Calculated properties

formula  space group  case  theory  remark  result
ZrTiTa2Si2  I4mm  -  TM  -  electronic density of states near the Fermi level (within about 0.4 eV) 0.551 states/eV per atom
B6MoW2  #166  -  r²SCAN  -  electronic density of states near the Fermi level (within about 0.4 eV) 0.417 states/eV per atom
ReVZr2  #166  -  HSE06  -  electronic density of states near the Fermi level (within about 0.4 eV) 0.437 states/eV per atom; maximum zone-centre vibrational frequency of the computational cell 232.1 cm^-1; max. atomic spin moment m_s 2.675 μ_B
Mo3Se2Te6Ti  #156  uniaxially strained by +1% along [1-100]  HSE06  -  electronic density of states near the Fermi level (within about 0.4 eV) 0.123 states/eV per atom
Co2PdSc3  #123  -  HSE12  -  electronic density of states near the Fermi level (within about 0.4 eV) 0.334 states/eV per atom; degree of spin polarisation around E_F 35.82 %; max. atomic spin moment m_s 1.629 μ_B
NiPd3Si8  #221  -  MS0  -  electronic density of states near the Fermi level (within about 0.4 eV) 0.303 states/eV per atom
NbV2S3  R32  -  LDA  -  electronic density of states near the Fermi level (within about 0.4 eV) 0.692 states/eV per atom; excess enthalpy over a mechanical mixture of P-6m2 NbS and P-6m2 VS 32.22 meV/atom
CuSn  #10  -  GGA-PBEsol  -  electronic density of states near the Fermi level (within about 0.4 eV) 0.405 states/eV per atom
Nb2S3Se  #164  -  GFN1-xTB (tight binding)  -  electronic density of states near the Fermi level (within about 0.4 eV) 0.946 states/eV per atom; maximum zone-centre vibrational frequency of the computational cell 348.7 cm^-1; excess enthalpy over a mechanical mixture of P-3m1 NbSe2 and P-3m1 NbS2 -49.04 meV/atom
Ge2Sn2Si3C  Amm2  -  r2SCAN+SOC  -  electronic density of states near the Fermi level (within about 0.4 eV) 0.081 states/eV per atom
AsBi3Ga4  #121  -  vdW-DF3-opt2  -  electronic density of states near the Fermi level (within about 0.4 eV) 0.117 states/eV per atom
Au6Ga3Nb2Ta  #65  -  SOGGA  -  electronic density of states near the Fermi level (within about 0.4 eV) 0.497 states/eV per atom
Br2La2P  #12  -  r2SCAN+D3(BJ)  -  electronic density of states near the Fermi level (within about 0.4 eV) 0.317 states/eV per atom
Al3Nb2Ru  #194  -  MS1  -  electronic density of states near the Fermi level (within about 0.4 eV) 0.637 states/eV per atom
Ga3N2Sb  #8  -  MGGAC  -  electronic density of states near the Fermi level (within about 0.4 eV) 0.155 states/eV per atom
Ru3Si2Zn  #123  -  GGA-PBEsol  -  electronic density of states near the Fermi level (within about 0.4 eV) 0.567 states/eV per atom
NiOZr3  #63  -  r2SCAN+rVV10  -  electronic density of states near the Fermi level (within about 0.4 eV) 0.658 states/eV per atom
Ca2Hf3Ir4Zr  #21  -  GGA-PBEsol  -  electronic density of states near the Fermi level (within about 0.4 eV) 0.613 states/eV per atom; G_H 34.36 GPa; Hill Young's modulus E_H 94.78 GPa; maximum zone-centre vibrational frequency of the computational cell 237.1 cm^-1; excess enthalpy over a mechanical mixture of I4/mmm CaHf2Ir2 and I4/mmm CaZr2Ir2 0.491 meV/atom; Poisson's ratio from the Hill-averaged bulk and shear moduli 0.379
MgTi2  #12  -  HSEsol  doubtful: the average over energy may be far from the value at the Fermi level itself, and can even change the other way  electronic density of states near the Fermi level (within about 0.4 eV) 0.442 states/eV per atom
LaMgOScZr  #47  -  HSE06  -  electronic density of states near the Fermi level (within about 0.4 eV) 0.587 states/eV per atom; maximum zone-centre vibrational frequency of the computational cell 418.0 cm^-1
CuRh2Zr3  #123  -  LDA  -  electronic density of states near the Fermi level (within about 0.4 eV) 0.881 states/eV per atom
B2 AlNi  #221  -  WC  -  electronic density of states near the Fermi level (within about 0.4 eV) 0.443 states/eV per atom
NOTe2  #2  -  r2SCAN+rVV10  -  electronic density of states near the Fermi level (within about 0.4 eV) 0.213 states/eV per atom
BY  #11  -  GGA-PBEsol  -  electronic density of states near the Fermi level (within about 0.4 eV) 0.655 states/eV per atom